First-principles data

Task: estimate the RPBE on rescaled r2SCAN geometries result for cleavage through a sheet of interstitial H in the (100) plane of copper (Cu) (Fm-3m, No. 225) (H coverage 3.92 atoms nm⁻² or 1 per 4 primitive 1×1 cells, no net cell charge, cleavage through a 1.79 Å interlayer gap) (remark: not checked against measurements).
Answer: change in the rigid work of separation per H atom (from the pure crystal's) -0.42 eV, peak traction (in rigid separation, estimated at r2SCAN's peak opening) 16.6 GPa and relative change in the peak traction (from the pure crystal's, estimated at r2SCAN's peak opening) -9.0 %

Q: What does r²SCAN give for cleavage through a sheet of interstitial H in the (100) plane of molybdenum (Mo) (Im-3m, No. 229) (H coverage 2.52 atoms nm⁻² or 1 per 4 primitive 1×1 cells, no net cell charge, cleavage through a 1.58 Å interlayer gap) (remark: not checked against measurements; r2SCAN probably overstates the clean faces' magnetism)?
A: The change in the rigid work of separation per H atom (from the pure crystal's) is -1.68 eV, the peak traction (in rigid separation) is 40.0 GPa and the relative change in the peak traction (from the pure crystal's) is -6.8 %.